crystal  case  theory  remark  shortest bond length O-Hf [Å]  longest bond length O-Hf [Å]  bond length O-Si (to the adsorbate) [Å]
pristine monoclinic HfO2(-111)  surface O atom (bonded to 2 Hf, and to Si of the adsorbate; level with the adsorbate-free surface's top heavy atom) beside intact adsorbed Si2H6, coverage 0.76 per nm²  r2SCAN+rVV10  at best metastable, as a reacted form is lower  2.07  2.19  1.72